Simulation summary

Compound, Case, Method, Remark, "H binding energy relative to interstitial H 5.8 Å into a-InGaZnO₄, positive if bound, EF at the VBM of a-InGaZnO₄ [eV]", "Eb(H) referenced to H interstitial 5.8 Å inside a-InGaZnO₄, bound > 0, EF = midgap of a-InGaZnO₄ [eV]", "Binding energy relative to interstitial H 5.8 Å into amorphous InGaZnO₄, bound positive, Fermi level at the amorphous InGaZnO₄ conduction band edge [eV]"
near-interface C_O plus H in an a-HfO₂/a-InGaZnO₄ stack, "depth in a-InGaZnO₄ = 6.7 Å, relative to interface 1", r²SCAN, one site in one model; includes a wider rearrangement of the stack; an unsure charge correction; the passivant doesn't stay bonded at the defect; a nearby site is lower; a lower state of another sort isn't counted; not checked against measurements, -1.42, -1.42, -1.42